Simulation summary

compound; method; remark; minimum energy thermochemically required for the reaction at 0 K [eV]
gas-phase electron-impact dissociative ionization VF + e⁻ → F⁺ + V + 2e⁻; ωB97M-V//ωB97X-D3(BJ); "not checked against measurements; a ground state's spin is unsure"; 22.98